{"formula": "three-coordinate F in the HfO2 layer of a HfO2 (3 nm)/SiO2 (1.6 nm) gate stack with an interface dipole of −0.2 V", "xc": "HSE06 trap levels in a Markov noise model with charge-sheet steps", "log10 RTS noise [µV]": 2.26}